Q: What does MACE-MPA-0+D3(BJ) (machine-learned potential) give for Be2Mg2STe3 (P-4m2, no. 115)?
A: The frequency of the lowest Γ-point optical mode (negative values denote imaginary frequencies) is 14.94 cm⁻¹.

Task: estimate the SOGGA result for CoPd7 (Fm-3m, no. 225).
Answer: frequency of the lowest Γ-point optical mode (negative values denote imaginary frequencies) 83.79 cm⁻¹

Q: What does vdW-DF3-opt1 give for L12 zirconium trialuminide (Pm-3m, no. 221) (at 12 GPa)?
A: The frequency of the lowest Γ-point optical mode (negative values denote imaginary frequencies) is 240.9 cm⁻¹.

Q: What does HSE06 give for Ag2GeMoN4 (I-4, no. 82)?
A: The frequency of the lowest Γ-point optical mode (negative values denote imaginary frequencies) is 59.06 cm⁻¹.

Q: What does PBEsol give for Ag7P (Fm-3m)?
A: The frequency of the lowest Γ-point optical mode (negative values denote imaginary frequencies) is 23.76 cm⁻¹.

Q: What does PBEsol give for Al3GaSc2 (R-3m, no. 166)?
A: The frequency of the lowest Γ-point optical mode (negative values denote imaginary frequencies) is 111.4 cm⁻¹, the phonon resistivity ρ_ph perpendicular to c at T = 300 K is 20.39 μΩ·cm, the phonon resistivity ρ_ph parallel to c at T = 300 K is 19.63 μΩ·cm, the e-ph coupling constant is 0.270 and the conduction-electron mean free path at 300 K is 7.669 nm.

Q: What does PET-OMAD-S (machine-learned potential) give for CdS5Zn4 (R3m, no. 160)?
A: The frequency of the lowest Γ-point optical mode (negative values denote imaginary frequencies) is 38.34 cm⁻¹.

Task: estimate the rVV10 result for N (P42/mnm) (at 2 GPa).
Answer: frequency of the lowest Γ-point optical mode (negative values denote imaginary frequencies) 76.59 cm⁻¹

Task: estimate the r²SCAN result for GeLi2MgSSe3 (P1, no. 1).
Answer: frequency of the lowest Γ-point optical mode (negative values denote imaginary frequencies) 76.49 cm⁻¹, mean electronic dielectric constant ε_∞ 4.644 and directionally averaged long-wavelength refractive index 2.155

Q: What does r²SCAN give for Pb6S5 (C2/m, no. 12) (+1% biaxial strain in the (001) plane)?
A: The frequency of the lowest Γ-point optical mode (negative values denote imaginary frequencies) is -60.65 cm⁻¹.

Q: What does PBEsol give for La2NiTe (R-3m, no. 166) (on the lattice of La2PtTe)?
A: The frequency of the lowest Γ-point optical mode (negative values denote imaginary frequencies) is 60.48 cm⁻¹.

Q: What does GFN1-xTB (tight binding) give for Pb4Se2SnTe3 (R3m, no. 160) (-1.5% biaxial strain in the (0001) plane)?
A: The frequency of the lowest Γ-point optical mode (negative values denote imaginary frequencies) is 33.82 cm⁻¹.

Task: estimate the r²SCAN result for AlGaInN3 (P6_3mc, no. 186).
Answer: frequency of the lowest Γ-point optical mode (negative values denote imaginary frequencies) 56.83 cm⁻¹, mean electronic dielectric constant ε_∞ 5.684 and directionally averaged long-wavelength refractive index 2.384

Task: estimate the r²SCAN result for Cl5NbRb2Se (I4mm, no. 107) (at 4 GPa).
Answer: frequency of the lowest Γ-point optical mode (negative values denote imaginary frequencies) 44.47 cm⁻¹, mean electronic dielectric constant ε_∞ 4.062 and directionally averaged long-wavelength refractive index 2.015

Q: What does PBEsol give for GaInPSb (P3m1, no. 156) (-1% biaxial strain in the (0001) plane)?
A: The frequency of the lowest Γ-point optical mode (negative values denote imaginary frequencies) is 32.89 cm⁻¹.

Task: estimate the r2SCAN+rVV10 result for CaGe3S4 (Pm, no. 6) (+2.4% biaxial strain in the (010) plane) (remark: doubtful: this method may have relaxed the cell to another structure than the given one).
Answer: frequency of the lowest Γ-point optical mode (negative values denote imaginary frequencies) 42.11 cm⁻¹